First-principles data

With r2SCAN+rVV10, we obtain for TlBaLaCl6 (P-6, No. 174) a formation energy from the elements of -2.6 eV atom⁻¹.
Calculations on ZrCl4 (Fdd2, No. 43) with r2SCAN+D4 yield a formation energy from the elements of -2.1 eV atom⁻¹. When ZrCl4 (P2/c) is measured, the formation enthalpy is -980.5 kJ/mol (single crystal, 298 K).
Calculations on MnSb2O6 (P-31m, No. 162) with r2SCAN+U yield a formation energy from the elements of -1.8 eV atom⁻¹.
With r2SCAN+rVV10, we obtain for NbSe3 (Immm, No. 71) a formation energy from the elements of -0.8 eV atom⁻¹.
Calculations on PdSeS (P21/c, No. 14) with rev-vdW-DF2 yield a formation energy from the elements of -0.3 eV atom⁻¹.
Calculations on PbICl (C2/m, No. 12) with r2SCAN+rVV10 yield a formation energy from the elements of -1.1 eV atom⁻¹.
Calculations on Zr6TcAs2 (P-62m) with r²SCAN yield a formation energy from the elements of -0.8 eV atom⁻¹.
With r²SCAN, we obtain for Ba2SnBrF5 (P4mm, No. 99) a formation energy from the elements of -3.4 eV atom⁻¹.
With r2SCAN+rVV10, we obtain for LiPd4SiI3 (P4/mmm, No. 123) a formation energy from the elements of -0.6 eV atom⁻¹.
Calculations on Cs2Au (Cmcm, No. 63) with r²SCAN yield a formation energy from the elements of -0.2 eV atom⁻¹.
With r²SCAN, we obtain for HgZn3Se4 (P-43m, No. 215) a formation energy from the elements of -0.7 eV atom⁻¹.
With r²SCAN, we obtain for SrHg3Ge (I4mm, No. 107) a formation energy from the elements of -0.3 eV atom⁻¹.
With r²SCAN, we obtain for Ca4ZrTi3O12 (R3, No. 146) a formation energy from the elements of -3.5 eV atom⁻¹.
Calculations on LuRhSn (P-62m, No. 189) with r²SCAN yield a formation energy from the elements of -0.9 eV atom⁻¹.
With r²SCAN, we obtain for NaNbO2F2 (Pc, No. 7) a formation energy from the elements of -3.1 eV atom⁻¹.
Calculations on Li4(OH)3Cl (P21/m) with r²SCAN yield a formation energy from the elements of -1.7 eV atom⁻¹.